Computed values

amorphous Zr82Al12La6 oxide by r²SCAN+rVV10 (remark: a learned potential made the glass) -> gravimetric density 5.379 g/cm3, Young's modulus 139.884 GPa, avg. CN of cations 6.412, mean bond distance 2.136 Å, per-atom formation energy -3.634 eV/atom
melt-quenched amorphous C0.53B0.28Si0.19 (density 2.455 g/cm³) by r²SCAN+rVV10 (remark: a learned potential made the glass; this method failed its lab check; its conductivities tend to be low) -> Allen-Feldman thermal conductivity at 300 K 1.35 W m-1 K-1, 300 K thermal diffusivity 0.642 mm²/s